DFT results

Task: estimate the DFT (LDA) result for anatase-type ZrO2 (space group I41/amd).
Answer: theoretical E_g 3.95 eV
When ZrO2 (phase not stated) is measured, the band gap is 5.8 eV.

Q: What does DFT-PBEsol give for a neutral P-on-In antisite (next to 6 P) in In4P3As (space group R-3m) (32-atom cell)?
A: The density of electronic states g(E) within roughly 0.4 eV on either side of the Fermi level is 0.406 states/eV per atom.

Task: estimate the DFT-PBEsol result for the δ′-dititanium nitride (0 0 1) surface (11.0 Å thick).
Answer: surface energy γ 2.14 J/m^2

Q: What does PBEsol+D3 give for the rock-salt aluminum nitride (0 0 1) surface (10.1 Å thick) (remark: doubtful: it includes the strain energy of another functional's geometry)?
A: The surface energy γ is 1.97 J/m^2.

Task: estimate the PBE+D3 result for CdBiO2Cl (space group P21/m).
Answer: theoretical smallest valence-to-conduction band gap at the same k-point 3.026 eV

Task: estimate the DFT-PBE result for neutral V_Hf in HfZr3N4 (space group C2/m) (calculated in a cell of 32 atoms).
Answer: density of electronic states g(E) within roughly 0.4 eV on either side of the Fermi level 0.267 states/eV per atom

Task: estimate the PET-OMat-S (machine-learned potential) result for Ni4SiGeO8 (space group F-43m).
Answer: polycrystalline transverse sound velocity 4.015 km s⁻¹ and θ_D from the mean sound velocity 620.8 K

Q: What does DFT (LDA) give for the NiAl5 (1 0 0) surface (space group C2/m) (6.7 Å thick)?
A: The surface energy γ is 1.02 J/m^2.